r²SCAN+rVV10 run on BaSrZn2Si2 (space group P4mm) finished: calculated band gap E_g = 0.00 eV
revTPSS run on YScN2 (space group P4/mmm), 1 + 1 superlattice (remark: doubtful: the gap is so narrow that the bands may be crossed or inverted) finished: calculated band gap E_g = 0.03 eV
MS-B86bl run on ordered Al0.5In0.5Se (space group Pmmm), superlattice period 3 + 3 finished: calculated band gap E_g = 0.00 eV
DFT (PBEsol) run on CrIr3 (space group Pm-3m) finished: calculated band gap E_g = 0.00 eV
HSE06 hybrid DFT run on BiInP2 (space group R3m) finished: calculated band gap E_g = 0.00 eV
HISS run on SrFeO2 (space group Cmcm) finished: calculated band gap E_g = 3.24 eV
WC run on ordered LaGe0.25Si0.75 (space group Pmm2) finished: calculated band gap E_g = 0.00 eV
DD-r²SCANH run on ordered Si0.5Ge0.5S2 (space group P21) finished: calculated band gap E_g = 4.63 eV
HSE06 hybrid DFT run on Hf8VMo (space group P2/m), superlattice period 1 + 1 finished: calculated band gap E_g = 0.00 eV
r2SCAN meta-GGA run on TiNbIr2SiGe (space group P-6m2), superlattice period 2 + 2 finished: calculated band gap E_g = 0.00 eV
M06-SX run on wurtzite MgO finished: calculated band gap E_g = 5.49 eV [measured: MgO (rock-salt, Fm-3m): band gap = 7.8 eV (approximate)]
DFT (PBEsol) run on Cu3Ni3C2 (space group R32), superlattice period 1 + 1 finished: calculated band gap E_g = 0.00 eV